Computed values

Formula  Space group  System  Functional  Remark  Result
Ni3PdSi4  P21/m  interstitial He  r2SCAN  in a cell of 32 atoms  interstitial helium binding energy -3.31 eV; volume occupied by a single inserted He atom 6.3 Å3
HfSiO4  I41/amd  interstitial He  r2SCAN  -  interstitial helium binding energy -1.80 eV; volume occupied by a single inserted He atom 2.4 Å3; change in total magnetic moment of the cell on adding one He atom 0.00 Bohr magnetons
IrCuGa3  P3m1  interstitial He  r2SCAN  in a cell of 15 atoms  interstitial helium binding energy -0.92 eV; volume occupied by a single inserted He atom 3.4 Å3
C14 Laves phase Ru<sub>2</sub>Zr  -  He<sub>i</sub> defect  r2SCAN  in a cell of 12 atoms  interstitial helium binding energy -3.16 eV; volume occupied by a single inserted He atom 5.3 Å3
Ru<sub>2</sub>LaAsN  Cmcm  He<sub>i</sub> defect  r2SCAN  -  interstitial helium binding energy -2.18 eV; volume occupied by a single inserted He atom 5.4 Å3; change in total magnetic moment of the cell on adding one He atom 0.00 Bohr magnetons
Nb<sub>2</sub>Ta<sub>7</sub>NaC<sub>9</sub>  P1  He<sub>i</sub> defect  r2SCAN  -  interstitial helium binding energy -3.27 eV; volume occupied by a single inserted He atom 5.8 Å3; change in total magnetic moment of the cell on adding one He atom 0.00 Bohr magnetons
Ti<sub>4</sub>Na<sub>2</sub>O<sub>9</sub>  C2/m  He<sub>i</sub> defect  PBEsol  -  interstitial helium binding energy -0.61 eV; volume occupied by a single inserted He atom 4.5 Å3; change in total magnetic moment of the cell on adding one He atom 0.00 Bohr magnetons
Ta<sub>2</sub>Zr<sub>3</sub>Y<sub>2</sub>C<sub>6</sub>  R-3m  He<sub>i</sub> defect  r2SCAN  -  interstitial helium binding energy -1.42 eV; volume occupied by a single inserted He atom 3.8 Å3; change in total magnetic moment of the cell on adding one He atom 1.31 Bohr magnetons
TiAl<sub>2</sub>O<sub>5</sub>  C2/m  He<sub>i</sub> defect  r2SCAN  -  interstitial helium binding energy -0.12 eV; volume occupied by a single inserted He atom 1.7 Å3; change in total magnetic moment of the cell on adding one He atom 0.00 Bohr magnetons
Ca2Zr5N8  C2/m  interstitial He  r2SCAN  in a cell of 30 atoms  interstitial helium binding energy -0.40 eV; volume occupied by a single inserted He atom 1.3 Å3
Ti7Mo2C6Sb2  C2/m  interstitial He  r2SCAN  -  interstitial helium binding energy -1.42 eV; volume occupied by a single inserted He atom 6.3 Å3; change in total magnetic moment of the cell on adding one He atom 0.00 Bohr magnetons
AlGa<sub>3</sub>N<sub>4</sub>  Pm  He<sub>i</sub> defect  r2SCAN  -  interstitial helium binding energy -1.88 eV; volume occupied by a single inserted He atom 3.1 Å3; change in total magnetic moment of the cell on adding one He atom 0.00 Bohr magnetons